Au3In3Sn [R-3], (10-11)-oriented surface, 13.1 Å thin film by hybrid DFT (HSE06) (remark: doubtful: it includes the strain energy of another functional's geometry) → surface energy σ 0.4 J m⁻²
RbKSc2As2O [I4mm], (100)-oriented surface, 10.8 Å thin film by HSE12s (remark: doubtful: it includes the strain energy of another functional's geometry) → surface energy σ 1.0 J m⁻²
KAgC2 [P4/mmm], (110) surface, 12.0 Å film by PET-OMat-S (machine-learned potential) → surface energy σ 0.1 J m⁻²
Nb3WMo2 [Imma], (001)-oriented surface, 6.8 Å thin film by PET-OMAD-S (machine-learned potential) → surface energy σ 2.8 J m⁻²
Hf2ZnC [R-3m], (11-20) surface, 6.5 Å film by DFT (r2SCAN) → surface energy σ 2.4 J m⁻²
VNi2Al [Fm-3m], (110)-oriented surface, 10.1 Å thin film by hybrid DFT (HSE06) (remark: doubtful: it includes the strain energy of another functional's geometry) → surface energy σ 2.2 J m⁻²
Bi3SeS3 [P21/m], (010)-oriented surface, 5.7 Å thin film by DFT (PBEsol) → surface energy σ 0.4 J m⁻²
NaO2Cl [C2/c], (010) surface, 12.9 Å film by hybrid DFT (HSE06) → surface energy σ 0.2 J m⁻²
BaAg2Al [P63/mmc], (10-10)-oriented surface, 4.0 Å thin film by DFT (r2SCAN) → surface energy σ 0.9 J m⁻²
ZnP2 [Pna21], (100)-oriented surface, 9.2 Å thin film by hybrid DFT (HSE06) → surface energy σ 0.5 J m⁻²
MgNbOsGa [F-43m], (110)-oriented surface, 19.9 Å thin film by MS1 (remark: doubtful: it includes the strain energy of another functional's geometry) → surface energy σ 2.1 J m⁻²
SrNiGe2 [Cmmm], (100)-oriented surface, 6.2 Å thin film by HSEsol (remark: doubtful: it includes the strain energy of another functional's geometry) → surface energy σ 1.1 J m⁻²
La4Ag2O [I4/mmm], (100)-oriented surface, 12.4 Å thin film by MACE-MPA-0 (machine-learned potential) → surface energy σ 0.6 J m⁻²
VWAl [P3m1], (11-20) surface, 4.3 Å film by MS0 (remark: doubtful: it includes the strain energy of another functional's geometry) → surface energy σ 2.8 J m⁻²
scheelite-type YVO4 [I41/a], (101)-oriented surface, 4.6 Å thin film by DFT (r2SCAN) → surface energy σ 0.8 J m⁻²
double perovskite Ca2FeOsO6 [P21/c], (010)-oriented surface, 11.0 Å thin film by SOGGA (remark: doubtful: it includes the strain energy of another functional's geometry) → surface energy σ 1.3 J m⁻²